[r2SCAN+rVV10 on rescaled PBEsol geometries] Co [P63/mmc], cleavage through a sheet of Sn on Co sites in the (0001) plane, 4.78 Sn per nm² or 1 per 4 primitive cells of the plane, neutral cell, cut between atomic planes 1.98 Å apart (remark: the same calculation in PBEsol missed its lab check): change in relaxed cleavage energy per tin atom (energy of segregation from the crystal to the cleaved surface, negative means embrittlement) = -2.37 eV, change in relaxed work of separation ΔW_sep/W_sep,0 relative to the pure crystal = -35.4 %
[PBEsol on rescaled r2SCAN geometries] Cu (copper) [Fm3̄m, cubic], cleavage fracture on a (110) plane decorated with Sn_Cu substitutional defects, 2.77 Sn atoms/nm² (1 per 4 primitive surface cells), charge-neutral supercell, cleaved between atomic layers 1.26 Å apart (remark: the same calculation in r2SCAN missed its lab check): change in relaxed cleavage energy per tin atom (energy of segregation from the crystal to the cleaved surface, negative means embrittlement) = -1.54 eV, change in relaxed work of separation ΔW_sep/W_sep,0 relative to the pure crystal = -17.9 %
[HSE06 on r2SCAN geometries] Si (silicon) [Fd3̄m, cubic], cleavage fracture on a (111) plane decorated with Sn_Si substitutional defects, 1.95 Sn atoms/nm² (1 per 4 primitive surface cells), charge-neutral supercell, cleaved between atomic layers 2.36 Å apart (remark: not checked against measurements; may depend on the slab's thickness; less certain, as the guest may lift the face's reconstruction): change in relaxed cleavage energy per tin atom (energy of segregation from the crystal to the cleaved surface, negative means embrittlement) = -0.77 eV, change in relaxed work of separation ΔW_sep/W_sep,0 relative to the pure crystal = -7.8 %, relaxed W_sep (total for the two surfaces) = 2.82 J m⁻²
[r2SCAN on rescaled PBEsol geometries] Fe (iron) [Im3̄m, cubic], cleavage fracture on a (110) plane decorated with Sn_Fe substitutional defects, 4.55 Sn atoms/nm² (1 per 4 primitive surface cells), charge-neutral supercell, cleaved between atomic layers 1.97 Å apart (remark: the same calculation in PBEsol missed its lab check): change in relaxed cleavage energy per tin atom (energy of segregation from the crystal to the cleaved surface, negative means embrittlement) = -2.02 eV, change in relaxed work of separation ΔW_sep/W_sep,0 relative to the pure crystal = -27.5 %